KCeIO6 (P312, no. 149) was studied in r²SCAN, where its net spin moment equals 0.00 Bohr magnetons per atom.

Y2Mo3Sn4 (Immm) was studied in r²SCAN, where its density equals 7.60 g/cm^3, its decomposition energy ΔE_d (compound minus competing phases) equals 141 meV per atom, its E_coh equals 4.53 eV atom⁻¹ and its density of states at the Fermi energy equals 0.66 per eV per atom.

NaB3O5 (I-42d, no. 122) was studied in r2SCAN+rVV10, where its net spin moment equals 0.00 Bohr magnetons per atom.

NaLa3I4 (P-3m1) was studied in r²SCAN, where its E_f equals -1.27 eV atom⁻¹.

K4AgCl5 (I4, no. 79) was studied in r2SCAN, of the electrons alone, at long wavelengths, where its birefringence equals 0.002 and its optical refractive index equals 1.603.

MgAgAl (Imma) was studied in r²SCAN, where its calculated VBM–CBM gap equals 0.00 eV.

NaBeP (P4/nmm) was studied in r²SCAN, where its net spin moment equals 0.00 Bohr magnetons per atom.

Within r2SCAN+rVV10, Ra2AuBi (Fm-3m) is found to have a density of 9.33 g/cm^3, a decomposition energy ΔE_d (compound minus competing phases) of 1 meV per atom and an E_coh of 3.35 eV atom⁻¹.

BaGaO(BO3) (P-6, no. 174) was studied in r²SCAN, where its modulus of rigidity equals 41 GPa and its tensile modulus equals 110 GPa.

Within r2SCAN+rVV10, NaRh2AgBi2 (P-3m1, no. 164) is found to have a V/N of 21.4 Å3/atom.

PaSi (Cmcm) was studied in r²SCAN, where its density equals 10.10 g/cm^3, its E_coh equals 5.98 eV atom⁻¹ and its density of states at the Fermi energy equals 1.563 per eV per atom.

Within HSE06, CrSBr (P42/mmc) is found to have a calculated lowest direct bandgap of 1.39 eV. Experimentally, CrSBr (Pmmn) has a band gap of 1.5 eV (approximate).

Within G0W0 with spin-orbit coupling, TlGaS3 (Cmc2_1, no. 36) is found to have a calculated VBM–CBM gap of 1.43 eV.

RhAlSi (Pnma, no. 62) was studied in r²SCAN, where its V/N equals 14.4 Å3/atom.

Within PBEsol, NiGeSe (F-43m, no. 216) is found to have a V/N of 16.6 Å3/atom.

Within r²SCAN, KAsP2S6 (P2_1, no. 4) is found to have an ion-clamped dielectric constant of 5.34.

CaYNi2O4 (P4/mmm, no. 123) was studied in r²SCAN, where its E_f equals -2.32 eV atom⁻¹.

RaHgTeS (P6_3mc, no. 186) was studied in r2SCAN with independent particles and vdW-DF-cx's gap, at long wavelengths, where its independent-particle birefringence Δn in the long-wavelength limit equals 0.619 and its n(0) (IPA) equals 3.14.

KCdZn3P3 (R3m) was studied in r²SCAN, where its net spin moment equals 0.00 Bohr magnetons per atom.

Within a learned potential, harmonic, on a structure that the potential relaxed and DFT didn't, KAg2As (P4/nmm) is found to have a lowest zone-center optical phonon frequency (MLIP, imaginary shown as negative) of 40 cm-1, a MLIP highest zone-center phonon frequency without the non-analytical correction of 236 cm-1, a lowest vibrational wavenumber among modes that double the unit cell (machine-learned force field, negative when imaginary) of 25 cm-1, a wavenumber of the largest imaginary mode from a machine-learned force field (written as negative, 0 if absent) of 0 cm-1, a MLIP maximum phonon frequency of 239 cm-1 and an average vibrational frequency calculated with a machine-learned force field of 115 cm-1.

Within r²SCAN, Ti3Ru4Sb (Im-3m, no. 229) is found to have a calculated VBM–CBM gap of 0.00 eV.

WO2I2 (I4/mmm, no. 139) was studied in rev-vdW-DF2, where its density equals 6.31 g/cm^3, its decomposition energy ΔE_d (compound minus competing phases) equals -42 meV per atom and its density of states at the Fermi energy equals 0.21 per eV per atom. Measurements on WO2I2 (monoclinic) find a density of 6.39 g/cm³ (298 K).

CaAl4 (I4/mmm, no. 139) was studied in anisotropic Eliashberg theory in PBEsol, where its critical temperature within the anisotropic Migdal–Eliashberg formalism equals 0.6 K.

Within HSE06, Mg(IO3)2 (P3, no. 143) is found to have a calculated VBM–CBM gap of 4.84 eV.